Simulation summary

With r2SCAN, we obtain for the (10-11) face of Hf3TaWSi3N (P-31m, no. 162) a surface energy of 2.38 J/m2.
Calculations on the (11-2) face of Cu11Au7Si2 (Cm, no. 8) with r2SCAN yield a surface energy of 1.24 J/m2.
With r2SCAN+rVV10, we obtain for the (001) face of RbMnAs (P4/nmm, no. 129) a surface energy of 0.17 J/m2.
Calculations on the (310) surface of Ca2Al6O11 (C2/m) with r2SCAN yield a surface energy of 1.29 J/m2.
With r2SCAN, we obtain for the (02-21) face of AlRhF6 (R-3, no. 148) a surface energy of 1.23 J/m2.
Calculations on the (001) face of SnGe4 (I41/a, no. 88) with r2SCAN+rVV10 yield a surface energy of 1.16 J/m2.
With r2SCAN, we obtain for the (01-18) face of CaLaAlGeO6 (R3, no. 146) a surface energy of 1.46 J/m2.
With r2SCAN, we obtain for the (212) face of HfZn2Al (P4/mmm, no. 123) a surface energy of 2.01 J/m2.
Calculations on the (10-11) face of Cd5Se4S (P3m1, no. 156) with r2SCAN+rVV10 (remark: perhaps lowered by a distortion) yield a surface energy of 0.52 J/m2.
With r2SCAN+U, we obtain for the (100) face of WBO4 (I41/amd, no. 141) a surface energy of 1.14 J/m2.
With r2SCAN, we obtain for the (11-20) face of Ir2SnSb (P-6m2, no. 187) a surface energy of 1.45 J/m2.
Calculations on the (12-31) face of La7Rh6 (P63/m, no. 176) with r2SCAN yield a surface energy of 0.97 J/m2.
With r2SCAN+rVV10, we obtain for the (211) face of La3BiO (Pm-3m, no. 221) a surface energy of 1.01 J/m2.
Calculations on the (211) face of Ba4Pt2Bi (I-42d, no. 122) with r2SCAN+rVV10 yield a surface energy of 0.54 J/m2.
Calculations on the (21-30) face of Zr3Mo2Si3C (P63/mcm, no. 193) with r2SCAN yield a surface energy of 2.19 J/m2.
With r2SCAN, we obtain for the (001) surface of In3AlAs4 (Amm2) a surface energy of 0.79 J/m2.
With r2SCAN, we obtain for the (102) surface of Zr4Ge3Si5 (Amm2) a surface energy of 1.51 J/m2.
With r2SCAN, we obtain for the (201) face of orthorhombic Cu3Ge a surface energy of 1.06 J/m2.
Calculations on the (010) face of PdPtHg2 (Cmcm, no. 63) with r2SCAN yield a surface energy of 0.70 J/m2.
Calculations on the (10-11) face of Mo5N3 (P63/mmc, no. 194) with r2SCAN yield a surface energy of 2.66 J/m2.
Calculations on the (001) face of Pb2(BF4)F3 (P-1, no. 2) with r2SCAN+rVV10 yield a surface energy of 0.21 J/m2.
With r2SCAN, we obtain for the (101) surface of LaTa3O9 (Pnma) a surface energy of 1.13 J/m2.
Calculations on the (120) surface of Mg6TiO8 (Cmcm) with r2SCAN yield a surface energy of 1.06 J/m2.
Calculations on the (101) face of InGa3S6 (Pc, no. 7) with r2SCAN+rVV10 (remark: may be polar) yield a surface energy of 0.62 J/m2.
Calculations on the (001) face of LiBa4Ta3N8 (P21/c, no. 14) with r2SCAN yield a surface energy of 0.79 J/m2.
With r2SCAN+rVV10, we obtain for the (01-15) face of ThNi3 (R-3m, no. 166) (no spin) a surface energy of 1.93 J/m2.
With r2SCAN, we obtain for the (100) face of La2NS (Fd-3m, no. 227) a surface energy of 0.66 J/m2.
With r2SCAN, we obtain for the (110) face of PtGe3O8 (C2/c, no. 15) a surface energy of 1.23 J/m2.
Calculations on the (11-1) face of Cu16Mg7PdSi8Se24S8 (Cm, no. 8) with r2SCAN yield a surface energy of 0.49 J/m2.
With r2SCAN, we obtain for the (01-12) face of Y3Ni2RhSb3 (P3m1, no. 156) (no spin) a surface energy of 1.20 J/m2.
With r2SCAN, we obtain for the (001) face of NiCu16ZnGe6 (Pm, no. 6) (no spin) a surface energy of 1.01 J/m2.
With r2SCAN, we obtain for the (121) face of Ba4ZnO5 (Imm2, no. 44) a surface energy of 0.54 J/m2.